[PBE0-D3(BJ) on r2SCAN+rVV10 geometries] amorphous phase of Ta3N5, reaction Ta-N + HCl → Ta-Cl + H-N of one molecule with one Ta-N bond, single representative site, r(Ta–N) = 2.04 Å, 5 N on the attacked Ta, 4 Ta on the leaving N, angles to the bond 97°/98°/140° (remark: a learned potential made the glass; the molecule splits at another bond first; the attacked bond doesn't fully break): calculated gap of the cell at Γ (in the product) = 2.94 eV
[PBE0-D3(BJ) on r2SCAN+rVV10 geometries] amorphous phase of GeO2, reaction Ge-O + NH3 → Ge-NH2 + H-O of one molecule with one Ge-O bond, single bond chosen as typical (1.76 Å), attacked Ge with O neighbours at 1.76/1.76/1.76/1.77 Å, leaving O linked to 2 Ge at 126° to the bond (remark: a learned potential made the glass; the highest of 2 saddles; a higher saddle may lie on the way): calculated gap of the cell at Γ (at the transition state) = 5.40 eV
[r2SCAN+rVV10] densified a-SiO2, reaction Si-O + NH3 → Si-NH2 + H-O of one molecule with one Si-O bond, one representative site, d(Si–O) = 1.62 Å, ∠Si–O–Si = 137°, attacked Si bound to 4 O, leaving O to 2 Si (remark: the glass is a bond-switching model; the attacked bond doesn't fully break): calculated gap of the cell at Γ (at the transition state) = 5.00 eV, calculated gap of the cell at Γ (in the product) = 5.76 eV
[PBE0-D3(BJ) on r2SCAN+rVV10 geometries] amorphous phase of La2Si2O7, reaction Si-O + HBr → Si-Br + H-O of one molecule with one Si-O bond, at one 1.68 Å bond of the attacked SiO4 unit, selected for low transition-state energy, the leaving O bound to 2 Si and 1 La at 115° and 122° from the bond (remark: a learned potential made the glass; the molecule splits at another bond first): calculated gap of the cell at Γ (in the product) = 6.41 eV
[PBE0-D3(BJ) on r2SCAN+rVV10 geometries] Si30C10O55H30 supercell representing OSG (SiCOH) with 1 terminal methyl per 3 Si, reaction Si-O + CH3OH → Si-OCH3 + H-O of one molecule with one Si-O bond, one representative site, d(Si–O) = 1.62 Å, ∠Si–O–Si = 136°, attacked Si bound to 4 O, leaving O to 2 Si (remark: the glass is a bond-switching model; the highest of 2 saddles): calculated gap of the cell at Γ (at the transition state) = 7.62 eV
[PBE0-D3(BJ) on r2SCAN+rVV10 geometries] amorphous phase of Si4O5N2, reaction Si-N + HBr → Si-Br + H-N of one molecule with one Si-N bond, attack on Si bonded to 2 O and 2 N, at one 1.75 Å bond chosen for a low-energy TS, the leaving N linking 3 Si with angles of 115° and 129° to that bond (remark: a learned potential made the glass; the attacked bond doesn't fully break): calculated gap of the cell at Γ (at the transition state) = 5.69 eV, calculated gap of the cell at Γ (in the product) = 6.07 eV
[PBE0-D3(BJ) on r2SCAN+rVV10 geometries] amorphous phase of Hf2Si2O5N2, reaction Si-N + HBr → Si-Br + H-N of one molecule with one Si-N bond, at one 1.75 Å bond picked for a low transition state and as typical, with the attacked Si bonded to 2 O and 2 N, and the leaving N to 3 Si at angles of 110° and 120° to the bond (remark: a learned potential made the glass; the attacked bond doesn't fully break; a higher saddle may lie on the way): calculated gap of the cell at Γ (at the transition state) = 4.76 eV
[PBE0-D3(BJ) on r2SCAN+rVV10 geometries] amorphous Si36O75H6 cell representing SiO2 with one OH per six silicon atoms, reaction Si-O + HBr → Si-Br + H-O of one molecule with one Si-O bond, one representative site, d(Si–O) = 1.61 Å, ∠Si–O–Si = 156°, attacked Si bound to 4 O, leaving O to 2 Si (remark: the glass is a bond-switching model): calculated gap of the cell at Γ (before the molecule comes) = 8.18 eV, calculated gap of the cell at Γ (with the molecule beside it, before it reacts) = 6.91 eV, calculated gap of the cell at Γ (at the transition state) = 6.16 eV, calculated gap of the cell at Γ (in the product) = 7.25 eV
[PBE0-D3(BJ) on r2SCAN+rVV10 geometries] amorphous GeSe2, reaction Ge-Se + NH3 → Ge-NH2 + H-Se of one molecule with one Ge-Se bond, at one 2.4 Å bond picked for a low transition state, with the attacked Ge bonded to 4 Se, and the leaving Se to 2 Ge at an angle of 79° to the bond (remark: a learned potential made the glass; a higher saddle may lie on the way): calculated gap of the cell at Γ (at the transition state) = 2.39 eV
[PBE0-D3(BJ) on r2SCAN+rVV10 geometries] amorphous phase of Y2O3, reaction Y-O + HBr → Y-Br + H-O of one molecule with one Y-O bond, single representative site, r(Y–O) = 2.2 Å, 6 O on the attacked Y, 4 Y on the leaving O, angles to the bond 104°/106°/134° (remark: a learned potential made the glass; the molecule falls apart with no barrier; the attacked bond doesn't fully break): calculated gap of the cell at Γ (in the product) = 5.66 eV
[PBE0-D3(BJ) on r2SCAN+rVV10 geometries] amorphous phase of ZnSnO3, reaction Zn-O + HF → Zn-F + H-O of one molecule with one Zn-O bond, for cleavage of one typical 1.93 Å bond between the Zn under attack (bound to 4 O) and the departing O (bound to 3 Zn and 1 Sn, at 110°, 119° and 126° to that bond) (remark: a learned potential made the glass; the molecule falls apart with no barrier; the attacked bond doesn't fully break): calculated gap of the cell at Γ (in the product) = 3.12 eV
[r2SCAN+rVV10] amorphous phase of CaMgSi2O6, reaction Mg-O + HF → Mg-F + H-O of one molecule with one Mg-O bond, reaction at one typical 1.97 Å bond, where the attacked Mg has 4 O ligands and the departing O binds 1 Si and 2 Mg at 112° and 125° to that bond (remark: a learned potential made the glass; the molecule falls apart with no barrier; the attacked bond doesn't fully break): calculated gap of the cell at Γ (in the product) = 4.65 eV
[PBE0-D3(BJ) on r2SCAN+rVV10 geometries] amorphous phase of SrTiO3, reaction Ti-O + HCl → Ti-Cl + H-O of one molecule with one Ti-O bond, at one 1.79 Å bond of the attacked TiO5 unit, selected for low transition-state energy, the leaving O bound to 2 Ti and 1 Sr at 106° and 157° from the bond (remark: a learned potential made the glass; the molecule falls apart with no barrier; the attacked bond doesn't fully break): calculated gap of the cell at Γ (in the product) = 5.51 eV